DFT results

| Crystal | Space group | System | Theory | Remark | Result |
|---|---|---|---|---|---|
| Rb2ReF6 | P-3m1 | lattice fixed to that of K2ReF6 | HSE06 | - | net magnetic moment μ 0.33 μ_B/atom |
| wolframite-type indium orthovanadate | - | +0.8% biaxial strain parallel to (001) | HLE17 | - | directionally averaged hole effective mass (harmonic mean) 1.458 m_e |
| In4GaP4Sb | R3m | - | SOGGA11 | - | atomic volume 26.8 A^3/atom |
| Pb6Se5Te | P-3m1 | - | HSE03 | - | calculated bandgap 0.74 eV |
| Na2SiS3 | Cmc21 | - | HSE06 | - | calculated Eg^dir 4.327 eV |
| Sc2VPO8 | I-4m2 | - | LAK | - | directionally averaged hole effective mass (harmonic mean) 5.014 m_e |
| C3Se2 | Cmce | lattice fixed to that of C3S2 | rev-vdW-DF2 | - | calculated Eg^dir 1.107 eV |
| LiSc2CSn | P4/mmm | - | PET-OMAD-S (machine-learned potential) | without LO-TO splitting | ω_max(Γ) 555 cm-1 |
| BiInCl6 | R-3 | - | r2SCAN | - | calculated bandgap 3.10 eV |
| CrCo2Ge | Fm-3m | - | MS2 | - | density of states N(E) averaged over approximately EF ± 0.2 eV 0.381 states/eV per atom; average band velocity magnitude at EF 3.542 10⁵ m/s; spin polarization around the Fermi energy 99.95 %; maximum spin magnetic moment on a single atom 2.022 μ_B |
| HgZn3S2Se2 | Pmm2 | - | HSE12s | - | calculated bandgap 1.76 eV |
| Co2Mn3 | C2/m | - | MACE-MPA-0 (machine-learned potential) | not the ground state; without LO-TO splitting | ω_max(Γ) 184 cm-1 |